Y3Co2Al3 in Pnma by r2SCAN meta-GGA => maximum integrated spin magnetization within an atomic sphere 1.11 μB, energy of the lowest competing magnetic order relative to the lowest altermagnetic order -21 meV per magnetic atom
Ba2Zn3Sn in Fmmm by r2SCAN meta-GGA => number of electrons in occupied 5p states per Ba atom 6.0, centroid of the occupied Ba 5p PDOS (E_F = 0) -13.91 eV, number of electrons in occupied 3d states per Zn atom 10, centroid of the occupied Zn 3d PDOS (E_F = 0) -7.36 eV, number of electrons in occupied 5s states per Sn atom 1.8, centroid of the occupied Sn 5s PDOS (E_F = 0) -6.99 eV
Eu3Os4Ge13 in Pm-3n by r2SCAN meta-GGA => first-neighbor distance r(Os–Ge) 2.50 angstrom, first-neighbor distance r(Ge–Ge) 2.65 angstrom, first-neighbor distance r(Eu–Os) 3.23 angstrom
CeRh2As2 in P4/nmm by r2SCAN meta-GGA => density 9.02 g/cm3
YNi4B in P6/mmm by r2SCAN meta-GGA => imaginary part of the dielectric constant due to interband transitions at 0.5 eV 75, imaginary part of the dielectric constant due to interband transitions at 0.75 eV 65, imaginary part of the dielectric constant due to interband transitions at 1 eV 44, imaginary part of the dielectric constant due to interband transitions at 1.25 eV 32, imaginary part of the dielectric constant due to interband transitions at 1.5 eV 29, imaginary part of the dielectric constant due to interband transitions at 2 eV 25
Cs2PbNiBr6 in Fm-3m by r²SCAN+U+rVV10 shifted to the HSE06 gap => threshold energy for direct absorption of 10 per micrometer 2.95 eV, absorption coefficient at 589 nm from direct transitions 0.00 per μm, ideal solar cell efficiency for a 0.5 μm thick absorber with direct absorption only 6.2 %
SrRhC2 in Amm2 by r2SCAN meta-GGA => CIE 1976 lightness 74, a* -5, b* 6, CIELAB chroma C* 8
C3H10Cd2N2Se2 in Cmc2_1 by r²SCAN+rVV10 => shear modulus of elasticity 7.2 GPa, Young's modulus (Y) 19.6 GPa, Poisson's ratio ν 0.36, density 3.19 g/cm3, incompressibility K 23.2 GPa, universal elastic anisotropy (A_U) 1.4
NaTl3Sb2Te6 in C2/m by r²SCAN+rVV10 => ⟨q_Bader⟩(Na) 0.83 e, ⟨q_Bader⟩(Tl) 0.44 e, ⟨q_Bader⟩(Sb) 0.63 e, ⟨q_Bader⟩(Te) -0.57 e
Sr3Cu2Sn4 in C2/m by r2SCAN meta-GGA => optical reflectivity R at 450 nm 41 %, optical reflectivity R at 550 nm 47 %, optical reflectivity R at 633 nm 45 %, optical reflectivity R at 650 nm 44 %
Cs2Sb3O(PO4)3 in P-1 by r2SCAN meta-GGA => average Bader volume of Cs 36.9 Å^3, average Bader volume of Sb 21.5 Å^3, average Bader volume of P 2.9 Å^3, average Bader volume of O 16.5 Å^3
Nb7Mo5 in Cmmm by r2SCAN meta-GGA => CIE 1976 lightness 82, a* 0.00, b* 0.00, CIELAB chroma C* 0.00
Pd5CuAs in P4/mmm by r2SCAN meta-GGA => electric field gradient V_zz at Cu 0.58 ×10²¹ V/m², asymmetry parameter of the electric field gradient at Cu 0.00, Cu NQCC (absolute value) 3.08 MHz, position of the highest-frequency peak in the copper NQR spectrum 1.54 MHz, electric field gradient V_zz at As 0.69 ×10²¹ V/m², asymmetry parameter of the electric field gradient at As 0.00
K2TlScBr6 in R3 by r²SCAN+rVV10 => number of electrons in occupied 3p states per K atom 6.0, band center ε_3p − E_VBM of occupied K states -12.37 eV, number of electrons in occupied 6s states per Tl atom 1.9, band center ε_6s − E_VBM of occupied Tl states -3.28 eV, number of electrons in occupied 6p states per Tl atom 0.8, number of electrons in occupied 3d states per Sc atom 1.5
MnSbS2Br in C2/m by r²SCAN+rVV10 => K/μ 1.56, speed of longitudinal sound waves 4.09 km/s, transverse speed of sound 2.40 km/s, Debye-averaged speed of sound 2.66 km/s, Debye temperature T_D 279 K, minimum lattice thermal conductivity κ_min 0.61 W/(m K)
Pr6Fe13Tl in I4/mcm by r2SCAN meta-GGA => local magnetic moment on Tl excluding 4f moments 0.09 μB
RbIn(SeO4)2 in R-3 by r²SCAN with spin–orbit coupling => spin-splitting energy ΔE (VB) 0.00 meV, linear-in-k valence-band spin-splitting parameter 0.00 eV Å, spin-orbit-induced spin splitting in the conduction band 0.00 meV, spin-splitting coefficient α_CB 0.00 eV Å
FeNi4Zn5 in P4/mmm by r2SCAN meta-GGA => resistivity × MFP, worst axis 13.3 ×10⁻¹⁶ Ω m²
Heusler Co2FeGe by r²SCAN with spin–orbit coupling => Co orbital moment for magnetization along the a axis 0.039 μB, Fe orbital moment for magnetization along the a axis 0.039 μB
PdPtS2 in Pmna by r2SCAN meta-GGA => CBM effective mass 0.86 m_0
RbSr3Br7 in C2/m by r²SCAN+rVV10 => first-neighbor distance r(Sr–Br) 2.97 angstrom, first-neighbor distance r(Rb–Br) 3.35 angstrom
YPt2B2C in I4/mmm by r2SCAN meta-GGA => volume-normalised absorption cross-section of a small spherical particle in water over 400–700 nm 15 μm²/μm³, volume-normalised absorption cross-section of a small spherical particle in water over 700–1350 nm 11 μm²/μm³
CsHBrF in Pm by r²SCAN+rVV10 => average Bader volume of Cs 37.1 Å^3, average Bader volume of H 1.6 Å^3, average Bader volume of Br 41.9 Å^3, average Bader volume of F 17.3 Å^3
RhSCl in P3m1 by HSE06 hybrid DFT => calculated E_g (direct) 2.71 eV, calculated band gap with SOC 2.29 eV, calculated smallest same-k valence-to-conduction gap with SOC 2.55 eV
Y6Mg23Rh in Fm-3m by r2SCAN meta-GGA => unscreened intraband plasma energy 2.29 eV, energy of the lowest plasmon mode 11.33 eV, −ε_1/ε_2 at 633 nm 0.68, solar energy absorption of an opaque layer 28 %, luminous transmittance T_lum for a 10 nm thin film 24 %, average interband ε₂ between 800 and 2500 nm 60
Zr3NiCuAuAl3 in P-6 by r2SCAN meta-GGA => number of electrons in occupied 4d states per Zr atom 3.1, centroid of the occupied Zr 4d PDOS (E_F = 0) -2.10 eV, number of electrons in occupied 3d states per Ni atom 8.8, centroid of the occupied Ni 3d PDOS (E_F = 0) -2.47 eV, number of electrons in occupied 3d states per Cu atom 9.6, centroid of the occupied Cu 3d PDOS (E_F = 0) -3.61 eV
Rb3Ce3ZrSe8 in R-3m by r²SCAN+rVV10 => CBM effective mass 1.00 m_0
Cs2(NO2)(NO3) in Ima2 by r2SCAN meta-GGA => calculated E_g (direct) 2.93 eV
Mg4NiRh3 in R-3m by r2SCAN meta-GGA => shear modulus of elasticity 61.9 GPa, Young's modulus (Y) 159 GPa, Poisson's ratio ν 0.28, density 6.66 g/cm3, incompressibility K 121 GPa, universal elastic anisotropy (A_U) 0.47
ZrNb3V8 in P3m1 by r2SCAN meta-GGA => electric field gradient V_zz at Zr 1.93 ×10²¹ V/m², asymmetry parameter of the electric field gradient at Zr 0.00, Zr NQCC (absolute value) 8.20 MHz, position of the highest-frequency peak in the zirconium NQR spectrum 2.46 MHz
SrYMg2Ni8 in R3m by r2SCAN meta-GGA => calculated electronic band gap 0.00 eV
Cs2MgI3Br in Immm by r²SCAN+rVV10 => electron density-of-states effective mass 0.49 m_0, conduction-band effective DOS at 300 K 8.5e+18 cm^-3, energy of the next conduction band above the lowest one 1.29 eV, effective mass of holes 4.8 m_0, hole DOS effective mass 8.0 m_0, effective valence band density of states (300 K) 5.6e+20 cm^-3